Simulation summary

formula  space group  theory  result
intermetallic CuAgIn  #9  PBEsol  density of electronic states g(E) within roughly 0.4 eV on either side of the Fermi level 0.226 states/eV per atom; max. Γ phonon freq. (computed cell) 224.1 1/cm
B2 NiMn  #221  r²SCAN+SOC  net magnetic moment μ 2.41 μ_B/atom